formula  space group  system  theory  remark  result
Si  Fd-3m  ordered alloy with C on 1 of 16 Si sites, neutral Si15C cell of symmetry F-43m, in shear on (111) along [11-2], other stresses relaxed  HSE06 on r2SCAN geometries  not checked against measurements; a rough estimate, from a coarse k-mesh; earlier instabilities weren't tested  theoretical shear strength estimated at the r2SCAN peak-stress strain 9.34 GPa
cubic Cu  No. 225  (001)[110] shear loading, all other σ$_{ij}$ = 0  r2SCAN  this method missed its lab check; in r2SCAN an instability sets in before the peak  theoretical shear strength at the first true-stress peak 10.3 GPa; normalized ideal shear strength τ$_{max}$/G 0.113
Pd  Fm-3m  in shear on (111) along [1-10], other stresses relaxed  r2SCAN  this method missed its lab check; a lower, probably false magnetic state was set aside  theoretical shear strength at the first true-stress peak 2.17 GPa; normalized ideal shear strength τ$_{max}$/G 0.076
AlN  P63mc  wurtzite structure, under a constant hydrostatic pressure of 4 GPa, in shear on (0001) along [1-100], other stresses relaxed, stress and strain counted from the hydrostatic state  r2SCAN  not checked against measurements  theoretical shear strength at the first true-stress peak 21.5 GPa; engineering shear strain γ$_{m}$ corresponding to the stress maximum 28 %
Ta  Im-3m  in shear on (110) along [1-11], other stresses relaxed  PBEsol  the same calculation in r2SCAN missed its lab check  theoretical shear strength at the first true-stress peak 8.10 GPa
In1 P1  No. 216  ordered substitutional alloy with Ga occupying 1/4 of the In sites, neutral In$_{3}$GaP$_{4}$ supercell, space group P$\bar{4}$3m, (111)[11$\bar{2}$] shear, all other stress components relaxed  r2SCAN  not checked against measurements; earlier instabilities weren't tested  theoretical shear strength at the first true-stress peak 5.29 GPa; engineering shear strain γ$_{m}$ corresponding to the stress maximum 38.5 %; relative change in ideal shear strength τ$_{max}$ vs. the pure host 11.5 %
GaN  P63mc  ordered alloy with Al on 1 of 6 Ga sites, wurtzite structure, neutral Ga5AlN6 cell of symmetry P31m, in shear on (10-10) along [-12-10], other stresses relaxed  HSE06 on r2SCAN geometries  not checked against measurements; earlier instabilities weren't tested  theoretical shear strength estimated at the r2SCAN peak-stress strain 21.0 GPa
SiC  P63mc  4H polytype, in shear on (0001) along [2-1-10], other stresses relaxed  PBEsol  the same calculation in r2SCAN missed its lab check  theoretical shear strength at the first true-stress peak 29.9 GPa
ZrO2  P42/nmc  tetragonal structure, in shear on (010) along [100], other stresses relaxed  RPBE  the same calculation in r2SCAN missed its lab check; in r2SCAN an instability sets in before the peak  theoretical shear strength at the first true-stress peak 15.5 GPa
trigonal O2 Si1  No. 152  α-quartz phase, sheared on the (10$\bar{1}$1) plane in the [$\bar{1}$2$\bar{1}$0] direction, remaining stresses relaxed to zero  RPBE  the same calculation in r2SCAN missed its lab check; the functionals may not fail in the same way; the indices depend on the axes' setting, which may be turned 180° about c from the usual one; the crystal gives way abruptly  theoretical shear strength at the first true-stress peak 3.83 GPa
cubic N1 Nb1  No. 225  (110)[1$\bar{1}$0] shear loading, all other σ$_{ij}$ = 0  r2SCAN  this method missed its lab check; in r2SCAN the structure is unstable, or nearly so, even before it's strained; earlier instabilities weren't tested  theoretical shear strength at the first true-stress peak 25.7 GPa; normalized ideal shear strength τ$_{max}$/G 0.092
RuAl  Pm-3m  under a constant hydrostatic tension of 2 GPa, in shear on (110) along [001], other stresses relaxed, stress and strain counted from the hydrostatic state  RPBE  not checked against measurements; in r2SCAN an instability sets in before the peak  theoretical shear strength at the first true-stress peak 15.5 GPa; engineering shear strain γ$_{m}$ corresponding to the stress maximum 21 %
cubic Co1 Si2  No. 225  fluorite, sheared on the (001) plane in the [110] direction, all other stresses relaxed to zero  RPBE  the same calculation in r2SCAN missed its lab check; in r2SCAN an instability sets in before the peak  theoretical shear strength at the first true-stress peak 22.7 GPa
cubic W  No. 229  (123)[$\bar{1}$$\bar{1}$1] shear loading, all other σ$_{ij}$ = 0  PBEsol  the same calculation in r2SCAN missed its lab check  theoretical shear strength at the first true-stress peak 18.3 GPa
cubic Al  No. 225  (001)[100] shear loading, all other σ$_{ij}$ = 0  r2SCAN  this method missed its lab check; in r2SCAN an instability sets in before the peak  theoretical shear strength at the first true-stress peak 5.92 GPa; normalized ideal shear strength τ$_{max}$/G 0.122
hexagonal B2 Zr1  No. 191  AlB$_{2}$-type phase, under pure shear stress on (11$\bar{2}$2) along [11$\bar{2}$$\bar{3}$]  PBEsol  the same calculation in r2SCAN missed its lab check; in r2SCAN an instability sets in before the peak  theoretical shear strength at the first true-stress peak 47.0 GPa
rhombohedral Li1 Nb1 O3  No. 161  LiNbO$_{3}$-type phase, under pure shear stress on (01$\bar{1}$2) along [0$\bar{1}$11]  HSE06 on r2SCAN geometries  the same calculation in r2SCAN missed its lab check  theoretical shear strength estimated at the r2SCAN peak-stress strain 9.54 GPa
rhombohedral Al2 O3  No. 167  corundum-type, under pure shear stress along [01$\bar{1}$$\bar{1}$] on (01$\bar{1}$2)  PBEsol  the same calculation in r2SCAN missed its lab check  theoretical shear strength at the first true-stress peak 35.6 GPa
rhombohedral Li1 O3 Ta1  No. 161  LiNbO$_{3}$-type phase, under pure shear stress on (0001) along [1$\bar{1}$00]  r2SCAN  this method missed its lab check  theoretical shear strength at the first true-stress peak 8.54 GPa; normalized ideal shear strength τ$_{max}$/G 0.086
Pt  Fm-3m  in shear on (111) along [1-10], other stresses relaxed  r2SCAN  this method missed its lab check; a lower, probably false magnetic state was set aside; so low a stress is rough, and there may be a later peak; sensitive to the electronic smearing  theoretical shear strength at the first true-stress peak 1.25 GPa; normalized ideal shear strength τ$_{max}$/G 0.027
Ge  No. 227  ordered substitutional alloy with Mg occupying 1/16 of the Ge sites, neutral Ge$_{15}$Mg supercell, space group F$\bar{4}$3m, (111)[11$\bar{2}$] shear, all other stress components relaxed  RPBE  not checked against measurements; earlier instabilities weren't tested  theoretical shear strength at the first true-stress peak 3.66 GPa; engineering shear strain γ$_{m}$ corresponding to the stress maximum 24.5 %; relative change in ideal shear strength τ$_{max}$ vs. the pure host -25.9 %
cubic Cd1 Te1  No. 216  (111)[1$\bar{1}$0] shear loading, all other σ$_{ij}$ = 0  PBEsol  the same calculation in r2SCAN missed its lab check  theoretical shear strength at the first true-stress peak 2.07 GPa
As1 Ga1  No. 216  ordered substitutional alloy with P occupying 1/4 of the As sites, neutral Ga$_{4}$As$_{3}$P supercell, space group P$\bar{4}$3m, (111)[11$\bar{2}$] shear, all other stress components relaxed  HSE06 on r2SCAN geometries  not checked against measurements; another distortion may set in much earlier; earlier instabilities weren't tested  theoretical shear strength estimated at the r2SCAN peak-stress strain 6.50 GPa
orthorhombic Si2 Ti1  No. 70  structure type C54, axis convention c > a > b, shear plane (001), shear direction [100], other σ$_{ij}$ = 0  RPBE  the same calculation in r2SCAN missed its lab check  theoretical shear strength at the first true-stress peak 14.0 GPa
cubic Ca1 F2  No. 225  fluorite, sheared on the (001) plane in the [100] direction, all other stresses relaxed to zero  PBEsol  the same calculation in r2SCAN missed its lab check; in r2SCAN an instability sets in before the peak  theoretical shear strength at the first true-stress peak 10.0 GPa
cubic Ir  No. 225  sheared along [11$\bar{2}$] on (111) with all other stress components relaxed to a constant 2 GPa hydrostatic tension, stress and strain in excess of their hydrostatic values  RPBE  not checked against measurements; in r2SCAN an instability sets in before the peak  theoretical shear strength at the first true-stress peak 17.4 GPa; engineering shear strain γ$_{m}$ corresponding to the stress maximum 15 %
hexagonal N4 Si3  No. 176  β-Si$_{3}$N$_{4}$ structure, (01$\bar{1}$0)[2$\bar{1}$$\bar{1}$0] shear, other stress components relaxed  PBEsol  the same calculation in r2SCAN missed its lab check  theoretical shear strength at the first true-stress peak 17.4 GPa